{"formula": "CoNiAuAgSn4", "sg": "#8", "xc": "HSE06", "remark": "doubtful: it includes the strain energy of another functional's geometry", "formation energy from the elements [eV per atom]": -0.03}
{"formula": "In2Bi2Se5 (indium bismuth selenide)", "sg": "#164", "xc": "HSE06", "remark": "doubtful: it includes the strain energy of another functional's geometry", "formation energy from the elements [eV per atom]": -0.42}
{"formula": "C2H7N3S2", "sg": "#2", "xc": "LDA", "CBM effective mass [m_e]": 1.60}
{"formula": "Sn3Ge2SiN8", "sg": "#160", "case": "under uniaxial strain of -0.5% in the [1-100] direction", "xc": "BEEF-vdW", "calculated band gap Eg [eV]": 0.93}
{"formula": "L21 TiRu2Si", "case": "uniaxial [110] strain of +1%, laterally clamped", "xc": "r2SCAN", "strain energy Es [meV/atom]": 1.612, "uniaxial stress σ (positive in tension) [GPa]": 4.427}
{"formula": "VAsO5", "sg": "P4/nmm", "xc": "DD-RSH-CAM", "strong-absorption edge at α = 10 × 10⁴ cm⁻¹ [eV]": 5.627, "reflectance at 589 nm [%]": 10.21, "index of refraction at 589 nm": 1.939, "Im(ñ) at 589 nm": 0.000, "index of refraction at 193 nm": 2.678, "Im(ñ) at 193 nm": 0.986}
{"formula": "Ca2IrZnC", "sg": "P4/mmm", "case": "at 15 GPa", "xc": "PBEsol", "average volume per atom [Å3/atom]": 16.6}
{"formula": "MnPdSb4 (manganese palladium antimonide)", "sg": "#10", "case": "parallel spins", "xc": "HSE06", "calculated band gap Eg [eV]": 0.00}